Calculated properties

crystal	symmetry	case	functional	remark	result
α-ZrSi(110) surface	Pnma	9.9 Å film	r2SCAN	-	near-Fermi-level density of states (DOS, window half-width ≈ 0.2 eV) 0.397 states/eV per atom
TaRhCoZn intermetallic	F-43m	(110)-oriented surface, 6.4 Å film	HSE06	-	near-Fermi-level density of states (DOS, window half-width ≈ 0.2 eV) 0.389 states/eV per atom; spin polarisation of the electronic states near the Fermi level 12.19 %; largest local spin magnetic moment μ_spin 1.679 μB
ZrTiN2	I41/amd	(001) surface, 4.4 Å film	PBEsol	-	near-Fermi-level density of states (DOS, window half-width ≈ 0.2 eV) 0.546 states/eV per atom
Ti3TaIn2 intermetallic	P4/mmm	-	PBEsol	-	near-Fermi-level density of states (DOS, window half-width ≈ 0.2 eV) 0.713 states/eV per atom; shear modulus (VRH average) 53.91 GPa; Young's modulus (Voigt–Reuss–Hill average) 140.5 GPa; stiffness matrix element C11 160.0 GPa; stiffness matrix element C12 113.8 GPa; stiffness matrix element C13 94.30 GPa
Hf3Pt2NiAl3 intermetallic	P-62m	(10-10)-oriented surface, 18.3 Å film	HSE06	doubtful	near-Fermi-level density of states (DOS, window half-width ≈ 0.2 eV) 0.308 states/eV per atom
BaSn2Ge2	I4/mmm	(100) surface, 4.9 Å film	r2SCAN	-	near-Fermi-level density of states (DOS, window half-width ≈ 0.2 eV) 0.504 states/eV per atom
VMo3 intermetallic	Immm	(010)-oriented surface, 10.9 Å film	HSE06	-	near-Fermi-level density of states (DOS, window half-width ≈ 0.2 eV) 0.606 states/eV per atom
In5AsSb4(11-20) surface	R-3m	4.2 Å film	r2SCAN	-	near-Fermi-level density of states (DOS, window half-width ≈ 0.2 eV) 0.247 states/eV per atom
CaZn2GaSi	I-4m2	(100) surface, 8.0 Å film	HSE06	doubtful	near-Fermi-level density of states (DOS, window half-width ≈ 0.2 eV) 0.240 states/eV per atom
Ta5Mn4Fe	P4/mmm	-	HSE06	doubtful	near-Fermi-level density of states (DOS, window half-width ≈ 0.2 eV) 0.225 states/eV per atom
nickel silicide NiSi2	-	(311)-oriented film, about 15 Å thick, with Ge for the outermost Si	BEEF-vdW	-	near-Fermi-level density of states (DOS, window half-width ≈ 0.2 eV) 0.203 states/eV per atom
Ba2Ir2BGe2	C2/m	-	r2SCAN	-	near-Fermi-level density of states (DOS, window half-width ≈ 0.2 eV) 0.336 states/eV per atom
Ti3WNi2	P4/mmm	-	SOGGA	-	near-Fermi-level density of states (DOS, window half-width ≈ 0.2 eV) 1.170 states/eV per atom
TiNbAu	P4/nmm	-	HSE06	-	near-Fermi-level density of states (DOS, window half-width ≈ 0.2 eV) 0.685 states/eV per atom
2H-VS2	P63/mmc	-	r2SCAN+rVV10	-	near-Fermi-level density of states (DOS, window half-width ≈ 0.2 eV) 0.175 states/eV per atom; spin polarisation of the electronic states near the Fermi level -47.73 %; largest local spin magnetic moment μ_spin 0.990 μB
TiMoCu intermetallic	P4/nmm	(100)-oriented surface, 6.2 Å film	r2SCAN	-	near-Fermi-level density of states (DOS, window half-width ≈ 0.2 eV) 1.058 states/eV per atom